First-principles data

Compound  Symmetry  Case  Method  Remark  Ionization potential [eV]
BaClNSr  No. 160  (112̄0) slab, slab thickness = 11.8 Å  r²SCAN+D4+SOC  -  2.31
HgMg₂Te₄Zn  No. 156  (112̄0) slab, slab thickness = 9.0 Å  PBEsol  -  5.48
CuSScSe  No. 12  (110) slab, slab thickness = 10.7 Å  TASK  -  5.32
Cu₂HgIn₂S₅  No. 8  (010) slab, slab thickness = 7.9 Å  HSE06  -  5.75
HNSr₂  No. 166  (101̄0) slab, slab thickness = 5.4 Å  WC  -  2.22
Cl₂FrK  No. 166  (112̄0) slab, slab thickness = 9.3 Å  HSE06  -  6.47
scheelite-type YVO4  I41/a  (101) surface, 4.6 Å film  N12  -  6.78
hexagonal diamond Si  P63/mmc  (10-11) surface, 13.2 Å film, hydrogen-capped  r2SCAN  -  4.66
orthorhombic S₃Sb₂  -  2D sheet, number of layers: 2  rev-vdW-DF2  -  5.58
TeO3  R-3c  (10-10) surface, 5.7 Å film  r²SCAN+D4  -  8.90
GaIn₂Se₂Te  No. 8  2D sheet, 1 ML  HISS  doubtful  6.25
Ba₂BiNbO₆  No. 12  (010) slab, slab thickness = 12.0 Å  LDA  -  5.19
BaWO4  P21/m  (001) surface, 7.3 Å film  PBEsol  -  6.55
Fr₂I₆Pt  -  (111)-oriented film, thickness ≈ 13 Å, indices referred to the ordered cell  PBEsol  -  5.38
Al₅AsP₂Sb₂  No. 160  (112̄0) slab, slab thickness = 6.1 Å  r2SCAN  -  5.28
SbScSe₂Te  -  2D sheet  HSE06  doubtful  5.12
Ga3PAs2  -  (010) film, about 10 Å thick ({10-10} on the underlying hexagonal axes)  PBEsol+D3(BJ)  -  4.87
BiCa₂Na₃O₆  No. 70  (001) slab, slab thickness = 14.9 Å  LAK  -  4.46
BiInSe3  Pnma  (100) surface, 4.9 Å film  PBEsol  -  5.54
Na4TlI5  Immm  (010) surface, 9.9 Å film  PBEsol+D3  -  5.54
Cd₂MgS₅Zn₂  No. 8  (010) slab, slab thickness = 5.9 Å  r2SCAN  -  6.23
NiS₂  No. 14  2D sheet, number of layers: 4  rVV10  -  5.03
chalcopyrite AlLiTe₂  -  (110) slab, slab thickness = 6.7 Å  HISS  -  6.40
AuHfN  No. 139  (100) slab, slab thickness = 3.9 Å  optB88-vdW  -  4.85
LiYS2  I41/amd  (001) surface, 11.0 Å film  WC  -  4.75
CdHg₂SeTe₂  No. 44  (100) slab, slab thickness = 6.8 Å  r2SCAN  -  5.25
Cd₃S₅Zn₂  -  (100)-oriented film, thickness ≈ 8 Å, indexed as {110} in the underlying cubic cell  SCAN+rVV10  -  6.28
Hf₄S₈Se₂V  No. 8  2D sheet, 1 ML  r²SCAN+D3(BJ)  doubtful: the reference from which the result counts may be unsound  6.27
Cl₄Cs₂O₂Ru  No. 139  (100) slab, slab thickness = 14.5 Å  HSE06  -  7.54
GaO₂Pd  No. 166  (112̄0) slab, slab thickness = 5.9 Å  PBEsol  -  4.99
AgLiMoO₄  No. 82  (100) slab, slab thickness = 12.6 Å  HSEsol  -  8.12
BaCsH₆Ir  No. 216  (110) slab, slab thickness = 5.8 Å  HSE06  -  4.75